compound & space group & system & functional & specific surface energy [J/m²] \\
\hline
eta2-CuAl(100) surface & - & film thickness 18.7 Å & PET-OMAD-S (machine-learned potential) & 1.44 \\
In3P2As(11-20) surface & P3m1, trigonal & film thickness 6.3 Å & SevenNet-l3i5 (machine-learned potential) & 0.53 \\